First-principles data

[r²SCAN] Hf3CsN4 in R-3m, No. 166: crystal density = 10.51 g/cm^3, formation energy ΔE_cp relative to the most competing phases = 88 meV/atom, crystal binding energy relative to isolated atoms = 6.42 eV per atom, total density of states (TDOS) at E_F = 0.18 per eV per atom
[r²SCAN+rVV10] Hf4Y2BaSe12 in C2/m, No. 12, spin-unpolarized: average volume per atom = 28.8 Å3/atom